DFT results

Within r²SCAN, the (201) surface of CaCuAs (space group Pnma) is found to have a surface energy per unit area of 0.81 J m⁻². beta-Ca2SiO4 (space group P21/c) was studied in r²SCAN, where its largest eigenvalue of κ_lat (r2SCAN, phonon BTE, T = 300 K) equals 3.40 W m-1 K-1.